Simulation summary

bare TiN(100) surface versus an amorphous SiO2 surface with 4.1 OH per nm², initial uptake of MoCl5 after the inhibitor dichlorodimethylsilane (100 Pa; a layer with a one-molecule gap in each cell wherever it stays), under 10 Pa of precursor by transition-state theory on rev-vdW-DF2//r2SCAN+rVV10 (no better than guessing on published processes) (remark: this method missed its lab check on sticking probabilities; first steps on ideal surfaces, not a film's selectivity; one patch of a glass that a learned potential made; the slab has a lower form; this approach missed its lab check on selectivity; uptake on SiO2 may be too low; uptake on TiN(100) may be too high) => lg of the uptake rate on TiN(100) relative to that on SiO2, at 250 °C 2.0, lg of the uptake rate on TiN(100) relative to that on SiO2, at 400 °C 2.5, lg of the uptake rate on TiN(100) relative to that on SiO2, at 550 °C 2.8